First-principles data

stannite copper zinc germanium sulfide (I-42m), under uniaxial strain of +0.8% in the [001] direction by hybrid DFT (HSE06) -> mean transverse strain -0.285 %